Calculated properties

Task: estimate the r2SCAN+rVV10//rev-vdW-DF2 result for MoO(OH)Br2* → MoOBr2* + OH* on Mo(321) (remark: the same calculation in rev-vdW-DF2 missed its lab check; further bonds break past the saddle).
Answer: forward activation barrier from the adsorbed reactant 0.25 eV

Task: estimate the rev-vdW-DF2 result for the reaction CH2CCHC* → CHCCHC* + H* on Ru(10-11) (remark: this method missed its lab check).
Answer: forward activation barrier from the adsorbed reactant 0.31 eV